Calculated properties

Q: What does r2SCAN give for tetragonal NaBa₂ReO₆ [I4/m]?
A: The total magnetic moment per atom is 0.0 μB per atom.

Q: What does r2SCAN give for ZnTiF6 [R-3]?
A: The total magnetic moment per atom is 0.0 μB per atom.